{"formula": "CoNi2Cu2Al5", "sg": "P4mm", "case": "Zn substituting for Cu (next to 8 Al, 5 Cu and 1 Ni), 1 in 8", "xc": "r²SCAN", "unit cell dimension a [angstrom]": 2.892, "c-axis length [angstrom]": 14.63, "average distance from the dopant site to its 14 nearest neighbors [angstrom]": 2.750, "relative variation of the volume per atom [%]": 0.751}